* NiSnO$_{3}$ (space group No. 161): r2SCAN+U max. atomic moment 1.68 μ_B, magnetization 0.00 T, energetic preference for ferromagnetism over the lowest-lying alternative ordering -17 meV per magnetic atom
* EuThSe$_{2}$ (space group No. 166): r²SCAN max. atomic moment 6.81 μ_B, magnetization 0.75 T, spin polarization ratio at the Fermi energy (absolute value) 13 %
* 3R-NbSe$_{2}$: r2SCAN+rVV10 (remark: the magnetic order is undecided) max. atomic moment 0.54 μ_B, magnetization 0.15 T, spin polarization ratio at the Fermi energy (absolute value) 70 %, energetic preference for ferromagnetism over the lowest-lying alternative ordering 1 meV per magnetic atom
* La$_{15}$Ni$_{9}$O$_{32}$ (space group No. 1): r2SCAN+U (remark: the magnetic order is undecided) max. atomic moment 1.64 μ_B, magnetization 0.14 T, spin polarization ratio at the Fermi energy (absolute value) 95 %, energetic preference for ferromagnetism over the lowest-lying alternative ordering -21 meV per magnetic atom
* Ba2Cu3CoS4 (space group C222): PBEsol max. atomic moment 1.51 μ_B, magnetization 0.13 T, spin polarization ratio at the Fermi energy (absolute value) 99 %, energetic preference for ferromagnetism over the lowest-lying alternative ordering 24 meV per magnetic atom
* Ca$_{6}$CrRuN$_{6}$ (space group No. 146): r²SCAN (remark: the magnetic order is undecided) max. atomic moment 0.44 μ_B, magnetization 0.00 T, spin polarization ratio at the Fermi energy (absolute value) 99 %, energetic preference for ferromagnetism over the lowest-lying alternative ordering 1 meV per magnetic atom
* V$_{4}$C$_{3}$N (space group No. 221): r²SCAN max. atomic moment 0.61 μ_B, magnetization 0.00 T, spin polarization ratio at the Fermi energy (absolute value) 0.00 %, energetic preference for ferromagnetism over the lowest-lying alternative ordering -20 meV per magnetic atom
* TlCrTeO6 (space group P-31c): r²SCAN max. atomic moment 2.35 μ_B, magnetization 0.00 T, energetic preference for ferromagnetism over the lowest-lying alternative ordering -12 meV per magnetic atom